Within r²SCAN+rVV10, monoclinic Cs4BrClF2 in P2/m, No. 10 is found to have a m*h,b of 1.6 m_0 and an effective mass of holes at an angle of 6° to [101] of 27 m_0.